Computed values

A Zn atom (bonded to 4 O; 2.92 Å from the defect) at an O vacancy (charge +2; the missing O was bonded to 1 In, 2 Ga and 1 Zn; nearest metals In at 1.9 Å, Ga at 2.2 Å, Zn at 2.2 Å, Ga at 2.3 Å and Zn at 2.9 Å) in amorphous In-Ga-Zn oxide (In:Ga:Zn = 2:1:1) was studied in LAK on r2SCAN geometries (remark: such values missed their lab check; a learned potential made the glass), where its quadrupole coupling C_Q of ⁶⁷Zn equals 23.3 MHz. Within RPBE on rescaled r2SCAN geometries, (100) cleavage with Ti replacing Mo atoms at the fracture plane in molybdenum [Im-3m, No. 229] (titanium sheet concentration 2.52/nm², equivalent to 1 in every 4 primitive planar cells, neutral supercell, split at an interlayer distance of 1.58 Å) (remark: not checked against measurements; may be of another magnetic state) is found to have a change in the rigid work of separation per Ti atom (from the pure crystal's) of -0.28 eV, a peak traction (in rigid separation, estimated at r2SCAN's peak opening) of 37.2 GPa and a relative change in the peak traction (from the pure crystal's, estimated at r2SCAN's peak opening) of 0.2 %. an atomic I adsorbate on the Si termination of NbSi<sub>2</sub>(10-12) after preadsorption of Cl to an areal density of 9.1 atoms/nm² (surface cell area 1.53 nm²) was studied in optB88-vdW//rev-vdW-DF2 (remark: the same calculation in rev-vdW-DF2 missed its lab check on clean surfaces; the surface itself rearranges; the layer rearranges into a higher form than its reference, and a lower one may exist; the layer has a lower arrangement that the search missed; the search may have missed a lower arrangement of the layer; may include a further rebuilding of the surface), where its adsorption energy (negative if bound) equals -1.71 eV and its change in adsorption energy from the clean surface (positive if weaker) equals 1.06 eV. the second transition structure along the aqueous pathway for H<sub>3</sub>O⁺-assisted Ti–O scission by HF in TiO<sub>2</sub> modeled as a Ti(OH)F<sub>2</sub>-OTi(OH)<sub>3</sub> cluster (3 further explicit waters, etchant at 1 mol/L, its parts already together, a path on which the metal first binds the new group; at this point: 2 H transfers) was studied in ωB97M-V/SMD//B3LYP-D4, where its Ti-O Wiberg bond order (bond to the leaving group) equals 0.60, its intrinsic atomic orbital charge on the central Ti equals 1.64 e and its intrinsic atomic orbital charge on the leaving O equals -0.76 e.